Computed values

At the r2SCAN+rVV10 level, originally adsorbate-free bixbyite In2O3(111) following oxygen-to-bromine exchange (5.1 O removed per nm², 2 Br added per O removed) (1.78 nm² cell) (remark: a rebuilt layer, which a real surface needn't reach) shows a ΔE_vac vs. the unmodified surface (referenced to the potential deep in the slab) of 1.77 eV.

According to r2SCAN+rVV10//rev-vdW-DF2, the reaction I2* → 2 I* on Al-terminated θ-CuAl2(001) (remark: the same calculation in rev-vdW-DF2 missed its lab check; the path may rise further; only an estimate, as no saddle converged; a reactant or product has no intact minimum) has a transition-state energy referenced to the vapour-phase reactant of -1.80 eV.

At the optB88-vdW//r2SCAN+rVV10 level, the reaction C3H9Si* + H2O → C3H10OSi + H* at a full inhibitor layer of chlorotrimethylsilane (bound by SiMe3Cl → SiC3H9* + Cl*; 2.0 per nm²) on bare W(110) (1.48 nm² cell) (remark: r2SCAN+rVV10 missed its lab check on layers' densities and losses) shows a final-state energy with products adsorbed, relative to reactants at infinite separation of -1.54 eV, a net reaction energy with reactants and products at infinite separation of -0.33 eV and a desorption energy E_des of the gas-phase product of 1.21 eV.

At the r²SCAN level, an In atom (bonded to 6 O; 3.47 Å from the defect) at an O vacancy holding one H (charge +1; as H on metal; the missing O was bonded to 2 Ga and 1 Zn; nearest metals Ga at 1.8 Å, Zn at 2.0 Å, Ga at 2.8 Å, In at 2.9 Å and In at 3.4 Å) in a-InGaZnO4 (remark: such values missed their lab check, which had only other elements; a learned potential made the glass; includes a lasting rearrangement of the glass; the sign means little, as η is near 1) shows a ¹¹⁵In nuclear quadrupole coupling constant (C_Q) of -142 MHz and an electric field gradient asymmetry parameter of 0.91.

At the ωB97M-V//r2SCAN+rVV10 level, the reaction [C5H13O2Si]* + Ru(tmm)(CO)3 → [C5H13O2Si]Ru(tmm)(CO)2* + CO (Ru(tmm)(CO)3 = tricarbonyl(trimethylenemethane)ruthenium) at a full inhibitor layer of trimethoxy(propyl)silane (bound by Si(nPr)(OMe)3 + H* → SiC5H13O2* + CH4O; 2.8 per nm²), less one molecule per cell, on amorphous SiO2 surface bearing 4.1 OH groups per nm² (1.45 nm² cell) (remark: not checked against measurements; an unconfirmed saddle; one patch of a glass that a learned potential made; the slab has a lower form) shows a transition-state energy relative to the separated reactants of 1.15 eV and an activation energy from the adsorbed state of 2.03 eV.

According to r²SCAN, the O(S)–V(S) complex in 2H-MoS2 (2H polytype, at the measured lattice, charge 0, C3v symmetry, atom: the defect's O, with 3 Mo as neighbours) has a single-atom spring constant k_max along the stiffest direction with all other atoms clamped of 17.1 eV/Å², a second-largest eigenvalue of the single-atom Hessian (all other atoms frozen) of 13.5 eV/Å² and a minimum principal value of the onsite force-constant tensor Φ_ii (all other atoms clamped) of 13.5 eV/Å².

At the optB88-vdW//rev-vdW-DF2 level, the decomposition of surface-bound CHCHC to surface-bound CCHC and hydrogen adatom on Ir(211) (remark: not checked against measurements) shows a surface reaction energy ΔE, each adsorbate in its own cell of 0.40 eV.

At the r2SCAN+rVV10 level, a free-standing (0001) film of 8 cation layers cut from layered hexagonal (P63/mmc) GaN (indexed on a 3.3 × 3.3 × 4.7 Å cell, bare) (remark: not checked against measurements) shows an effective co-ordination number of cation layer 1, counting inwards from each face and averaging the two of 3.4, an effective co-ordination number of cation layer 2, counting inwards from each face and averaging the two of 3.5, an effective co-ordination number of cation layer 3, counting inwards from each face and averaging the two of 3.5 and an effective co-ordination number of cation layer 4, counting inwards from each face and averaging the two of 3.5.

According to ωB97M-V/SMD//B3LYP-D4, the splitting of the silicon model compound Si(SiH3)2(OH)-SiH3 at the Si-Si bond by the F⁻ anion in water (no further explicit waters, etchant at 1 mol/L, associative path) (remark: this method missed its lab check; with so few waters the separated reactants lie too high, so the etchant seems too reactive) has a gas-phase electronic contribution to ΔG‡ at 25 °C of 38.5 kJ/mol, a solvation part of ΔG_act (continuum model, T = 25 °C) of -3.2 kJ/mol, a ZPE contribution to ΔG‡ at 25 °C of -5.9 kJ/mol, a thermal enthalpy component of the free energy barrier at 25 °C of -0.4 kJ/mol and an entropic contribution (−TΔS‡) to the Gibbs free energy of activation at 25 °C of -1.3 kJ/mol.

According to r2SCAN+rVV10, the etch step *Ru + *Cl → RuCl(g) (the Ru is an adatom, and takes Cl from the terrace) on Ru(0001) with 1.0 Cl per nm² on its terrace (1.01 nm² cell) (remark: not checked against measurements; the open-shell product is less sure) has a maximum energy climb along the path through desorption, from any state to a later one of 5.62 eV.

At the r2SCAN+rVV10 level, a surface Cu atom (bonded to 9 Cu, and to Mo of the adsorbate; 0.2 Å below the adsorbate-free surface's top heavy atom) beside the adsorbed product of the step MoCl5 → MoCl4* + Cl* on adsorbate-free Cu(111) (coverage 1.14 per nm²) (remark: the product may have lower forms) shows a shortest Cu–Cu bond length of 2.37 angstrom, a longest Cu–Cu bond length of 2.57 angstrom and a Cu–Mo bond length to the adsorbate of 2.45 angstrom.

According to transition-state theory on CCSD(T)//PBE0-D3(BJ), the gas-phase reaction TeH(NCO) → Te + HNCO (remark: not checked against measurements; the products need a change of spin) has a log10[k∞(200 °C)/s⁻¹] of -5.5, a log10[k∞(300 °C)/s⁻¹] of -2.2 and a log10[k∞(400 °C)/s⁻¹] of 0.1.